TASK gives H_i close to the Si(110)–SiO₂ boundary (2.2 Å into the Si from interface 1, bonded to 2 Si at charge +1, bonded to 1 Si at charge -1) (remark: one site in one model; shallow levels aren't counted) a stable charge state q for EF = EV (Si) of 1 e and a q(EF = EC), Si of -1 e.